Computed values

Crystal	Symmetry	Case	Method	Energy given off on taking up N2 [eV per molecule]	Mass that the first step takes up as N2 [%]
Al8LaSr3	Pmma, no. 51	species: N2	r²SCAN	5.84	3.9
Sc6Pd6CuAl16	Fm-3m	species: N2	r²SCAN	6.83	2.3